crystal; space group; case; functional; result
Li2GeMoN4; I-4, #82; ε_biax = +1% in the (001) plane; HSE06 hybrid DFT; "computed minimum direct energy gap 2.896 eV; ΔE vs. the undeformed cell 0.773 meV/atom; average in-plane stress (σxx + σyy)/2 (tensile > 0) 1.045 GPa"
h-boron nitride; -; shear strain of +3% between the [0001] and [1-100] directions; rVV10; "ΔE vs. the undeformed cell 0.125 meV/atom; shear stress 0.144 GPa"
Mo2Rh; Cmme, #67; -; rev-vdW-DF2; density of states within about 0.2 eV of the Fermi energy 0.800 states/eV per atom
YAl3O6; R3, #146; +2.25% strain applied along the [0001] axis; r2SCAN meta-GGA; mean atomic volume 9.7 Å³/atom